DFT results

La2RhPdGe4(110) slab (Amm2), 4.6 Å thick by optB88-vdW => work function Φ 3.71 eV
V2Ni3 (Cmcm), (110) surface, 8.3 Å film by r2SCAN+rVV10 => work function Φ 4.02 eV
V2IrC, (11-20) film, about 7 Å thick (on the ordered crystal's own axes), with Ru for the outermost Ir by HSE06 => work function Φ 3.94 eV
Zr2TiN2(010) slab (C2/m), 4.6 Å thick by HSE06 => work function Φ 3.09 eV
TaSnSe4 (C2/m), two-dimensional crystal, 2 layers thick by HSE06+D3(BJ) (remark: doubtful) => work function Φ 5.32 eV
PtPdSi2(010) slab (P21/m), 3.6 Å thick by LDA => work function Φ 5.04 eV
NiAuSn3(001) slab (P21/c), 8.4 Å thick by PBEsol => work function Φ 4.33 eV
Pt4CuSn(100) slab (C2/m), 6.6 Å thick by PBEsol => work function Φ 5.20 eV
TaWMo2, (010) film, about 9 Å thick (on the ordered crystal's own axes), with Nb for the outermost Mo by HSE06 => work function Φ 4.78 eV
RuIrCu, (101) film, about 10 Å thick, with Ag for the outermost Cu by r2SCAN => work function Φ 4.57 eV
δ-Al3Ni2 (P-3m1), (11-20) surface, 4.0 Å film by r2SCAN => work function Φ 4.64 eV
IrPtSn4(101) slab (P4/mmm), 7.4 Å thick by r2SCAN+rVV10 => work function Φ 4.29 eV